NH₂ on Si(100)-(2×1) bearing an OH–H pair on every dimer in the same-side (non-alternating) arrangement along the row (non-dissociative adsorption, θ = 0.85 nm⁻²) was studied in r2SCAN+rVV10 (remark: a self-trapped state could be lower; the gap nearly closes, so it's sensitive to the cell and method; at best metastable, as a reacted form is lower in r2SCAN+rVV10; a bond of the surface opens), where its vacuum energy level shift on adsorption equals -0.58 eV and its unsigned net spin moment of the adsorbate by Hirshfeld population analysis equals 0.01 Bohr magnetons.